Simulation summary

r²SCAN+rVV10 predicts that Al2SiSe [P-4m2] (face: (0 0 1)) has a contribution of {001} to the surface area of the equilibrium crystal shape (ECS) of 3 %. r²SCAN+rVV10 predicts that Hg2ZnBeTe4 [I-42m] (face: (0 0 1)) has a contribution of {001} to the surface area of the equilibrium crystal shape (ECS) of 5 %. r2SCAN gives lithium nickel boride (Li2Ni2B) [Pbam] a contribution of {001} to the surface area of the equilibrium crystal shape (ECS) of 41 %. r2SCAN predicts that Ca5Ge3H [I4/mcm] has a contribution of {001} to the surface area of the equilibrium crystal shape (ECS) of 0.0 %. r2SCAN predicts that lithium strontium carbide (Li2SrC3) [I4/mmm] (face: (0 0 1)) has a contribution of {001} to the surface area of the equilibrium crystal shape (ECS) of 4 %.